Calculated properties

Li2AuCd (Fm-3m), cadmium-site silver, 1/8 substitution | r²SCAN | energy of substitution 0.18 eV
BiSb3Se2Te4, two-dimensional structure | HSE06@PBE | IP 5.15 eV
Sc4O3Se2S (C2) | MACE-MPA-0 (machine-learned potential) | ΔHf -2.44 eV/atom
CsRbFCl (P4mm), (110) surface, 6.3 Å film | HSE03 | E_vac − E_CBM 1.08 eV
InGaAlN3 (001) surface (P21), 9.8 Å thick layer | GGA-PBE (remark: doubtful: it includes the strain energy of another functional's geometry) | γ_surf 1.95 J m⁻²
Y3Sc2AlN6 (P3m1), neutral yttrium antisite on the scandium site (site 2 of 2), relative to the pure elements, supercell of 36 atoms | r²SCAN (remark: doubtful: it includes the strain energy of another functional's geometry) | defect formation enthalpy ΔHf 0.55 eV
YTeCl (11-20) surface (P63mc), 4.2 Å thick layer | HSE06@PBE | calculated minimum direct energy gap 2.926 eV
InGa3N4 (P-43m) | GGA-PBEsol | atomic volume 12.3 A^3/atom